[r2SCAN meta-GGA] IrNi₅ [Cm]: ΔE_f = 0.05 eV atom⁻¹
[r2SCAN meta-GGA] Y2RuAu [Fm-3m]: ΔE_f = -0.60 eV atom⁻¹
[r2SCAN+rVV10] C₁₇H₁₃IN₂O₂Pd [P1̄]: ΔE_f = -0.10 eV atom⁻¹
[r2SCAN meta-GGA] In₂Pd₃Mg₃ [Immm]: ΔE_f = -0.55 eV atom⁻¹
[r2SCAN+rVV10] PuAu₂K₂Te₄ [C2/m]: ΔE_f = -0.88 eV atom⁻¹
[r2SCAN meta-GGA] HfCoZn2 [Pmmn]: ΔE_f = -0.19 eV atom⁻¹
[r2SCAN meta-GGA] Mg2Mn3TiS8 [C2/m]: ΔE_f = -1.23 eV atom⁻¹
[r2SCAN+rVV10] C₁₁H₁₂ClNO₄S [P1̄]: ΔE_f = -0.24 eV atom⁻¹
[r2SCAN meta-GGA] TiV2Ga [Ama2]: ΔE_f = -0.28 eV atom⁻¹
[r2SCAN+rVV10] HgN₂Br₂ [C2/m]: ΔE_f = -0.33 eV atom⁻¹
[r2SCAN+rVV10] SrCaSeS [R3m]: ΔE_f = -2.41 eV atom⁻¹
[r2SCAN+rVV10] Bi₂RhCa [Cmcm]: ΔE_f = -0.53 eV atom⁻¹
[r2SCAN meta-GGA] ZrMg₂Sc₃ [P4/mmm]: ΔE_f = -0.03 eV atom⁻¹
[r2SCAN meta-GGA] La3Pd4Si2 [C2/m]: ΔE_f = -0.91 eV atom⁻¹
[r2SCAN meta-GGA] Sc2Ni3P4 [P-4m2]: ΔE_f = -1.04 eV atom⁻¹
[r2SCAN+U+rVV10] MnCaRb₂I₆ [R3̄]: ΔE_f = -1.47 eV atom⁻¹
[r2SCAN+rVV10] C₁₃H₁₅NO₅ [P1̄]: ΔE_f = -0.34 eV atom⁻¹
[r2SCAN meta-GGA] TaK₃O₄ [I4̄2m]: ΔE_f = -2.41 eV atom⁻¹
[r2SCAN meta-GGA] Au₅Pt [Cmmm]: ΔE_f = 0.03 eV atom⁻¹
[r2SCAN meta-GGA] FeCu₂Sr₃O₉ [P3̄m1]: ΔE_f = -1.80 eV atom⁻¹
[r2SCAN meta-GGA] Ga₄Cu₄Sc₃ [Immm]: ΔE_f = -0.46 eV atom⁻¹
[r2SCAN meta-GGA] MgY₃N [Cmmm]: ΔE_f = -0.80 eV atom⁻¹
[r2SCAN meta-GGA] Sn₃Pt₄PdBa₂ [P4̄m2]: ΔE_f = -0.75 eV atom⁻¹
[r2SCAN+rVV10] PaHg₂AgBr₆ [P3̄m1]: ΔE_f = -0.96 eV atom⁻¹
[r2SCAN meta-GGA] CuNi₈Co₄ [C2/m]: ΔE_f = 0.02 eV atom⁻¹
[r2SCAN+U] CoRbAsO₄ [R3̄]: ΔE_f = -1.69 eV atom⁻¹
[r2SCAN meta-GGA] A15 V₃Sb: ΔE_f = -0.28 eV atom⁻¹
[r2SCAN meta-GGA] Zn₂Ce [Imma]: ΔE_f = -0.35 eV atom⁻¹
[r2SCAN meta-GGA] VTaP [Pnma]: ΔE_f = -0.91 eV atom⁻¹
[r2SCAN meta-GGA] RuBi₂CaO₈ [P2/m]: ΔE_f = -1.38 eV atom⁻¹
[r2SCAN+rVV10] NpSm₃K₄S₈ [R3̄m]: ΔE_f = -2.12 eV atom⁻¹
[r2SCAN+rVV10] Tl4GeBr6 [P4/mnc]: ΔE_f = -0.86 eV atom⁻¹